First-principles data

vdW-DF2 run on Ca2 Ir1 O4 (Cmmm), v_{O}⁰ (4-fold site), calculated in a cell of 28 atoms finished: electronic DOS in a window of about ±0.4 eV centered on the Fermi energy = 0.487 states/eV per atom
HSE run on Ge3 La2 Pd4 Si1 (P4̄m2) finished: electronic DOS in a window of about ±0.4 eV centered on the Fermi energy = 0.423 states/eV per atom
GGA-PBEsol run on nitinol (Cmcm) finished: electronic DOS in a window of about ±0.4 eV centered on the Fermi energy = 0.991 states/eV per atom
rev-vdW-DF2 run on Pt2 Se10 Sn2 Ta1 (P3̄m1), Fᵢ⁰, calculated in a cell of 45 atoms finished: electronic DOS in a window of about ±0.4 eV centered on the Fermi energy = 0.188 states/eV per atom
GGA-PBEsol run on Th3P4-type Np₃As₄ (I4̄3d), Ti_{Np}, doped with 16.7% titanium finished: electronic DOS in a window of about ±0.4 eV centered on the Fermi energy = 2.138 states/eV per atom, spin polarisation of the electronic states near the Fermi level = 82.87 %, net μ_spin per cell = 15.34 μB, maximum local spin moment = 2.968 μB
optB88-vdW run on Pt1 Ta1 Te5 (Cmcm), Hᵢ⁰, calculated in a cell of 42 atoms finished: electronic DOS in a window of about ±0.4 eV centered on the Fermi energy = 0.279 states/eV per atom
WC run on La8Si5As (I-4) finished: electronic DOS in a window of about ±0.4 eV centered on the Fermi energy = 0.690 states/eV per atom
GGA-PBEsol run on C3 Mo2 Nb1 W3 (P3m1) finished: electronic DOS in a window of about ±0.4 eV centered on the Fermi energy = 0.434 states/eV per atom
r²SCAN run on Al5 Ta4 (I4/mmm), Hᵢ⁰, calculated in a cell of 27 atoms finished: electronic DOS in a window of about ±0.4 eV centered on the Fermi energy = 0.381 states/eV per atom
HISS run on Ba1 Mg2 Si2 (I4/mmm), Al_{Mg}, site fraction 1/10 finished: electronic DOS in a window of about ±0.4 eV centered on the Fermi energy = 0.229 states/eV per atom
r²SCAN run on N1 V2 Zn1 (P6₃/mmc), Va_{V}⁰, calculated in a cell of 32 atoms finished: electronic DOS in a window of about ±0.4 eV centered on the Fermi energy = 0.634 states/eV per atom
AM05 run on Ga1 Ni2 Ti2 (P4/mbm), Ti_{Ga}⁰, calculated in a cell of 30 atoms finished: electronic DOS in a window of about ±0.4 eV centered on the Fermi energy = 0.825 states/eV per atom